Simulation summary

Al in Fm-3m by DFT (PBEsol) => cell parameter a 4.013 Å, mass density 2.774 g/cm^3, average nearest-neighbour interatomic distance 2.837 Å, shortest interatomic contact 2.837 Å [experimental value: a = 4.04 Å, density = 2.7 g/cm³ (cubic, 293 K)]